Calculated properties

Within r2SCAN meta-GGA, interstitial N in a heterostructure of monoclinic HfO2(010) between TiN(001) electrodes carrying 3.7 extra O per square nanometre (1.7 Å from the outermost atomic plane of the electrode at interface 1, 9.4×10¹³ cm⁻²) (remark: one site in one model) is found to have a number of Bader electrons that the electrode gains from the defect of -1.20, a length of the N atom's shortest bond, to Ti of 1.87 Å and a Bader charge of the N atom of -1.36 e.
Within HISS, a Fe interstitial in zinc-blende Si0.5Ge0.5 (chemically ordered alloy, total spin moment of 3 μ_B in the +1 charge state and 2 μ_B in the 0 charge state) (remark: such barriers missed their lab check, and real ones can be far lower) is found to have a classical capture barrier from the configuration-coordinate curves (electron capture at charge +1) of 0.02 eV, a Marcus capture barrier (electron capture at charge +1) of 0.02 eV and a Marcus capture barrier (hole capture at charge 0) of 1.63 eV.
An O atom (bonded to 1 In, 2 Ga and 1 Zn; 2.94 Å from the defect) at an O vacancy holding one H (charge -1; as H on metal; the missing O was bonded to 2 In, 1 Ga and 1 Zn; nearest metals Ga at 1.9 Å, Zn at 1.9 Å, In at 2.1 Å, In at 2.3 Å and In at 3.7 Å) in amorphous In-Ga-Zn oxide (In:Ga:Zn = 3:1:2) was studied in r2SCAN meta-GGA (remark: such values missed their lab check; a learned potential made the glass; metals trap two of the electrons, and in HSE06 such forms are almost never as stable as charge +1; the sign means little, as η is near 1), where its quadrupole coupling C_Q of ¹⁷O equals -2.38 MHz and its field-gradient asymmetry η equals 0.90.
MoOBr4* on the Mo/N-terminated β-Mo2N(001) surface was studied in r²SCAN+rVV10//rev-vdW-DF2 (remark: the same calculation in rev-vdW-DF2 missed its lab check), where its adsorption energy (negative if bound) equals -7.17 eV and its formation energy (against Mo(s), HBr(g), H2O(g) and H2(g)) equals -8.13 eV.
the loss of one H atom from adsorbed CH3C(CH)C(CH2)CH3 to the Ru(10-11) surface, leaving CH3C(CH)C(CH)CH3* and H* was studied in RPBE//rev-vdW-DF2, where its activation barrier from the adsorbed reactant equals 0.28 eV.
the aqueous cleavage of the Ge-Ge bond of GeH2(GeH3)-GeH3 (a cluster model of germanium) by F⁻ with NH4⁺ (3 additional explicit water molecules, 1 M preassociated etchant, direct pathway without adduct formation) was studied in ωB97M-V/SMD//B3LYP-D4 (remark: this method missed its lab check; the change with temperature is unreliable; ωB97M-V's barriers for Ge and SiGe are far above those from measured etch rates), where its Gibbs energy barrier at 80 °C (largest rise from the reactants or any minimum reached first) equals 163.9 kJ/mol and its log10 of the Eyring rate per bond in s⁻¹ (80 °C, 1 mol/L of preassociated etchant) equals -11.4.
C incorporated on the Al sublattice neighboring a H interstitial in α-aluminium oxide [R-3c] (charge -1, spin 1/2, about C1 symmetry, nucleus: Al with 6 O at 1.83 to 2.02 Å, 2.94 Å from the atom with the most spin) was studied in HSE06 hybrid DFT (remark: this charge is never the stable one; the isotropic part lacks core polarization), where its principal ²⁷Al hyperfine value (smallest in size) equals 6.44 MHz, its principal ²⁷Al hyperfine value (middle in size) equals 6.66 MHz and its principal ²⁷Al hyperfine value (largest in size) equals 9.69 MHz.
A C atom (in a molecule with no bond to the surface; bonded to 3 H and C; one of 2 alike) of intact adsorbed Hf(MeCp)2Me(OMe) on a-SiO2 functionalized with OH at 4.1 groups/nm² (coverage 0.69 × 10¹⁴ cm⁻²) was studied in r²SCAN+rVV10 (remark: one small patch, and a learned potential made the glass; the surface is metastable, as it has a lower form), where its bond length C-H equals 1.09 Å, its bond length C-C equals 1.49 Å and its height above the adsorbate-free surface's top heavy atom equals 2.2 Å.
Within LAK on r²SCAN geometries, an In atom (with a share of the trapped electrons; neighbours O at 2.09, 2.21, 2.28 and 2.36 Å; nearest metal Zn at 2.52 Å; 2.92 Å from the defect) at interstitial H (charge -1; as a hydroxyl; nearest metals Zn at 2.6 Å, Ga at 2.7 Å, In at 2.7 Å, Zn at 2.8 Å and Ga at 2.8 Å) in InGaZnO4 with an amorphous structure (remark: such values missed their lab check, which had only other elements; a learned potential made the glass; metals trap two of the electrons, and in HSE06 such forms are almost never as stable as charge +1) is found to have a quadrupole coupling C_Q of ¹¹⁵In of -362 MHz and a field-gradient asymmetry η of 0.35.
CH2FCN → CH2F + CN (gas phase) (parent molecule: fluoroacetonitrile) was studied in CCSD(T)//ωB97X-D3(BJ) (remark: not checked against measurements), where its bond dissociation energy at 0 K equals 4.92 eV.
polar α-In2Se3-type monolayer Ga2S3 covered with a monolayer of GaS (GaS (1×1) on the four-coordinate face of the polar monolayer (1×1), the latter strained to match and polarized toward the interface) was studied in r²SCAN+rVV10 (remark: not checked against measurements), where its interlayer binding energy equals 15.75 meV/Å², its interlayer spacing between the facing atomic planes equals 3.190 Å, its electrostatic potential step (vacuum above minus below) equals 1.600 V and its electron transfer from the polar layer to GaS equals 0.03 ×10¹² cm⁻².
Within ωB97M-V//r²SCAN+rVV10, the reaction C6H11O* + H* → C6H12O at a full inhibitor layer of 3-hexyne (bound by hexyne + H* → C6H11*; 3.0 per nm²) on hydroxylated m-ZrO2(-111) with 4.5 × 10¹⁴ bridging OH/cm² (1.33 nm² surface unit cell) (remark: r2SCAN+rVV10 missed its lab check on layers' densities and losses) is found to have an activation barrier of 1.37 eV, a reaction energy (to the adsorbed products) of 1.15 eV, a reaction energy (to the separated products) of 2.55 eV and a desorption energy of the gaseous product of 1.40 eV.
Within ωB97M(2) with measured sublimation enthalpies, the reaction Ir(C2H4)2Cp(g) + 1/2 H2(g) → Ir(s) + CpH(g) + 2 C2H4(g) (remark: the same calculation in ωB97M-V missed its lab check) is found to have a reaction enthalpy at 298 K of 0.89 eV.
Within rev-vdW-DF2, the band of the antisymmetric Si-H stretch of SiH3 bonded to Si (one mode per cell) at the reacting site after the step Si2H6(g) → SiH3* + SiH3* (at neighbouring atoms of two dimers in one row (bare Si and bare Ge)) on Si(001)-(2×1) slab with the remaining surface sites passivated by hydrogen (2.4 nm² supercell) (remark: the product may have lower forms) is found to have a mean length of the stretching bonds of 1.497 Å.
sigma-9 (221)[1-10] symmetric tilt grain boundary in bcc Mo containing Ti (solute coverage of one atom per 0.89 nm²) was studied in DFT (PBEsol) (remark: only its sign in r2SCAN was checked against measurements), where its Rice-Wang change in the work of separation per solute atom (negative if embrittling) (solute at its most stable site on either fracture surface) equals 0.03 eV.
gaseous Al(CH3CH(CH2)CH3)2(CH3O) was studied in PBE0-D3(BJ), where its Al-C distance (centre to ligand) equals 1.97 Å, its Al-O distance (centre to ligand) equals 1.701 Å, its intrinsic atomic orbital charge on the central Al equals 1.17 e and its Bader charge on the central Al equals 2.34 e.
Within binary-encounter-Bethe (BEB) theory on Hartree-Fock orbitals with an ωB97M-V threshold, gaseous GeH(NH2)2 (name: diamidohydridogermanium) (remark: not checked against measurements) is found to have a peak total electron-impact ionization cross section of 8.98 Å² and an electron energy at the peak of the ionization cross section of 70 eV.
Within HSE06 on r²SCAN geometries, an In atom (bonded to 5 O; 2.59 Å from the defect) at an O vacancy holding one H (charge +1; as H on metal; the missing O was bonded to 2 In and 1 Ga; nearest metals Ga at 1.6 Å, In at 2.2 Å, In at 2.6 Å, In at 3.2 Å and In at 3.6 Å) in amorphous In-Ga-Zn oxide (In:Ga:Zn = 3:1:1) (remark: such values missed their lab check, which had only other elements; a learned potential made the glass) is found to have a quadrupole coupling C_Q of ¹¹⁵In of 352 MHz.
the gas-phase reaction Ti(OMe)3(OEt) → Ti(OH)(OMe)3 + C2H4 was studied in PBE0-D3(BJ) (remark: not checked against measurements), where its activation enthalpy at 298 K (one step) equals 262.2 kJ/mol and its activation entropy at 298 K and 1 bar (one step) equals 9 J/(mol K).
Within DFT-LDA, wurtzite GaN with B on 16.7% of the cation sites ((0001) film at +2% biaxial strain, one quasi-random Ga40B8N48 cell, single domain) (remark: not checked against measurements) is found to have a piezoelectric constant e33 of 1.05 C/m², a piezoelectric constant e31 of 0.00 C/m², a piezoelectric constant e15 of -0.05 C/m² and a piezoelectric constant e31,f of a clamped film of -0.24 C/m².
Bi incorporated on the Hf sublattice in zircon-type hafnium(IV) silicate was studied in HSE06 hybrid DFT, where its distance from the Bi atom to its nearest neighbour, O (charge +1) equals 2.12 Å, its displacement of the Bi atom from the lattice site (charge +1) equals 0.00 Å, its distance from the Bi atom to its nearest neighbour, O (charge 0) equals 2.20 Å, its displacement of the Bi atom from the lattice site (charge 0) equals 0.00 Å, its distance from the Bi atom to its nearest neighbour, O (charge -1) equals 2.26 Å and its displacement of the Bi atom from the lattice site (charge -1) equals 0.00 Å.
Si nitride Si-N bond cleavage by F⁻ (Si(NH2)2F-NHSiH3 cluster, water as solvent) (1 further explicit water, etchant at 1 mol/L, associative path) was studied in LC-ωPBE-D3(BJ)/SMD//B3LYP-D4 (remark: this method missed its lab check; the change with temperature is unreliable; with so few waters the separated reactants lie too high, so the etchant seems too reactive; ωB97M-V's Si-N barriers are far below those from measured etch rates), where its log10 of the Eyring rate per bond in s⁻¹ (80 °C, 1 mol/L of etchant) equals -0.6.
lanthanum- and tantalum-codoped Hf0.5Zr0.5O2, space group Pbcn (No. 60), cation-site fractions 3.12% La and 3.12% Ta (fully relaxed, single Hf15Zr15LaTaO64 SQS) was studied in r²SCAN+rVV10, where its mean Bader charge of La equals 2.17 e, its mean Bader charge of Hf equals 2.73 e, its mean Bader charge of Zr equals 2.70 e, its mean Bader charge of Ta equals 3.05 e and its mean Bader charge of O equals -1.36 e.
Bis(cyclopentadienyl)dimethylhafnium adsorbed on clean (111) surface of copper (0.88 nm² surface unit cell) was studied in optB88-vdW//r²SCAN+rVV10 (remark: not checked against measurements), where its molecular adsorption energy (negative if bound) equals -0.87 eV.